Within a learned potential, at 300 K with vibrations, on a structure that the potential relaxed and DFT didn't, Hf15NbGe16 (space group Cm, no. 8) is found to have a V(300 K) from an ML potential including phonons of 18.12 Å³ per atom. TiO2 (space group I4/mmm) was studied in r2SCAN meta-GGA, where its density ρ equals 3.73 g/cm³, its signed distance to the hull of all other phases (positive above) equals 44 meV per atom and its atomisation energy per atom equals 6.74 eV atom⁻¹. Experimentally, TiO2 (phase not stated) has a cohesive energy of 6.62 eV per atom (experimental atomization energy). Experimentally, TiO2 (rutile, P42/mnm) has a density of 4.25 g/cm³ (from X-ray cell). anatase-type zirconium dioxide (space group I4_1/amd, no. 141) was studied in r2SCAN meta-GGA, where its self-trapped hole (STH) binding energy equals 0.67 eV, its depth of the hole polaron level equals 1.86 eV and its depth of the small hole polaron state localised on oxygen equals 1.86 eV. molybdenum(VI) oxide (space group R3, no. 146) was studied in r²SCAN+U, where its shear modulus equals 22 GPa and its E equals 59 GPa.